Calculated properties

the gas-phase dissociative electron attachment e⁻ + PbOF → PbF⁻ + O by PBE0-D3(BJ)//ωB97X-D3(BJ) (remark: not checked against measurements) => thermochemical threshold E_th(0 K) 1.69 eV
α-cristobalite SiO2(101) slab terminated by 4.9 single Si–OH groups per nm² of surface, etch step (*CH2)(*O)2SiF + HF(g) + NH3(g) → (*CH2)(*O)SiF2 + *OH + NH3(g) (HF breaking the Si-O back bond, with NH3 as the proton's relay; CH2 in place of one of the site's O neighbours), 1.63 nm² cell by HSE06-D3(BJ)//r²SCAN+rVV10 (remark: r2SCAN+rVV10 missed its lab check on barriers) => transition-state energy relative to the separated reactants -0.31 eV, reverse activation energy from an intermediate 0.13 eV
protonolysis reaction Si(CH3)4(g) + HCl(g) → SiCl(CH3)3(g) + CH4(g) by r²SCAN-D4//ωB97X-D3(BJ) (remark: the same calculation in ωB97M-V missed its lab check on activation energies) => ΔH‡(298 K) relative to separated reactants on the singlet surface 134.4 kJ/mol
gas-phase conversion of IrCl(CO)3 to Ir(SiH3)(CO)3 via silylation by SiH4 with release of HCl by transition-state theory with Eckart tunneling on ωB97M-V//ωB97X-D3(BJ) (remark: not checked against measurements) => common logarithm of the high-pressure limiting rate coefficient in cm³ molecule⁻¹ s⁻¹ at 100 °C -22.6, common logarithm of the high-pressure limiting rate coefficient in cm³ molecule⁻¹ s⁻¹ at 200 °C -20.6, common logarithm of the high-pressure limiting rate coefficient in cm³ molecule⁻¹ s⁻¹ at 300 °C -19.2, common logarithm of the high-pressure limiting rate coefficient in cm³ molecule⁻¹ s⁻¹ at 400 °C -18.2
the gas-phase oxidative addition RhCl(CO)2 + SiH4 → RhH(SiH3)Cl(CO)2 by ωB97M-V//ωB97X-D3(BJ) (remark: this method missed its lab check on activation energies; a lower saddle may exist) => enthalpy of the singlet transition state for step 2 of 2 relative to the separated reactants at 298 K -69.6 kJ/mol
tetragonal ZrO2 (P42/nmc) with cation sites 3.12% occupied by Ge and O sites 1.56% vacant, uncompensated, stress-free, one quasi-random Zr31GeO63 cell by r²SCAN+rVV10 (remark: this method missed its lab check) => ΔE vs. Pca2_1 6.7 meV per formula unit
Cl⁻ + ZnCl(PH3)⁺ ion-pair channel of gas-phase ZnCl2(PH3) under electron impact by r²SCAN-D4//ωB97X-D3(BJ) (remark: not checked against measurements) => thermochemical threshold E_th(0 K) 7.18 eV
O vacancy with added N near the amorphous HfO2/amorphous In3GaZn2O8 interface, 0.5 Å into the amorphous In3GaZn2O8 from interface 1 by r²SCAN (remark: one site in one model; a lower structure may be missing; not checked against measurements) => energy of reaction for passivation, atoms referenced to N2 molecules, Fermi energy at midgap of a-In3GaZn2O8 (negative = exothermic) 1.61 eV, reaction energy of passivation by NH3 with release of 3/2 H2, Fermi level at midgap of amorphous In3GaZn2O8 (negative = exothermic) 2.60 eV